Formula & Space group & Case & Method & Result & expt. \\
\hline
RuAl2Co & #225 & - & GGA-PBEsol & lattice parameter a 5.812 angstrom; mass per unit volume 7.238 g/cm^3; mean nearest-neighbour (NN) spacing 2.517 angstrom; shortest Al nearest-neighbour distance 2.517 angstrom; longest Al bond length in the first coordination shell 2.517 angstrom & - \\
Fe3Co & Cmmm & +0.75% uniaxial strain along [001] & LDA & lattice parameter a 2.730 angstrom; b lattice parameter 3.901 angstrom; c 7.856 angstrom; mass per unit volume 8.991 g/cm^3; mean nearest-neighbour (NN) spacing 2.381 angstrom; shortest Co nearest-neighbour distance 2.381 angstrom & - \\
SnS & - & nanosheet & LDA & lattice parameter a 4.001 angstrom; b lattice parameter 4.028 angstrom; mean nearest-neighbour (NN) spacing 2.539 angstrom; thickness t measured between outermost atomic centres 2.861 angstrom; shortest S nearest-neighbour distance 2.539 angstrom; longest S bond length in the first coordination shell 2.774 angstrom & - \\
LaAgO2 & #166 & at 5 GPa & GGA-PBEsol & lattice parameter a 3.730 angstrom; c 18.01 angstrom; mass per unit volume 6.401 g/cm^3; mean nearest-neighbour (NN) spacing 2.087 angstrom; shortest O nearest-neighbour distance 1.990 angstrom; longest O bond length in the first coordination shell 1.990 angstrom & - \\
K2HgTiTe4 & #121 & -3% biaxial strain in the (001) plane & GGA-PBE & lattice parameter a 8.592 angstrom; c 7.181 angstrom; mass per unit volume 5.244 g/cm^3; mean nearest-neighbour (NN) spacing 2.915 angstrom; shortest K nearest-neighbour distance 3.559 angstrom; longest K bond length in the first coordination shell 3.741 angstrom & - \\
ordered Ta1.6Nb0.4C & #12 & +3% uniaxial strain along [100] & GGA-PBEsol & lattice parameter a 19.44 angstrom; b lattice parameter 3.096 angstrom; c 7.189 angstrom; mass per unit volume 13.52 g/cm^3; mean nearest-neighbour (NN) spacing 2.176 angstrom; shortest Ta nearest-neighbour distance 2.172 angstrom & - \\
ordered Sn0.5Ge0.5 & #186 & at 0.5 GPa & GGA-PBEsol & lattice parameter a 4.293 angstrom; c 7.063 angstrom; mass per unit volume 5.638 g/cm^3; mean nearest-neighbour (NN) spacing 2.632 angstrom; shortest Sn nearest-neighbour distance 2.632 angstrom; longest Sn bond length in the first coordination shell 2.645 angstrom & - \\
β-HGaO2 & Pmn21 & -1% biaxial strain in the (001) plane & r²SCAN & lattice parameter a 2.928 angstrom; b lattice parameter 4.303 angstrom; c 4.936 angstrom; mass per unit volume 5.486 g/cm^3; mean nearest-neighbour (NN) spacing 1.374 angstrom; shortest Ga nearest-neighbour distance 1.926 angstrom & unstrained HGaO2 (orthorhombic, Pnma): density 5.2 g/cm³ \\